Simulation summary

| crystal | symmetry | system | method | remark | bond distance r_Ru–Al (bond with the largest elongation, mean linear strain 10%) [Å] |
|---|---|---|---|---|---|
| RuAl | Pm-3m | in hydrostatic tension | DFT (r2SCAN) | run without spin, though a magnetic state lies lower at the highest stress | 2.840 |